Computed values

La2MgRh4Si3 (space group P-4m2) | r²SCAN | C11: 166 GPa | C12: 136 GPa | C13: 113 GPa | C33: 170 GPa | C44: 53.8 GPa | C66: 49.9 GPa
Ag2MnF8 (silver manganese fluoride) (space group C2/m) | r2SCAN+U | C11: 123 GPa | C12: 17.8 GPa | C13: 17.8 GPa | C22: 119 GPa | C23: 45.4 GPa | C33: 75.0 GPa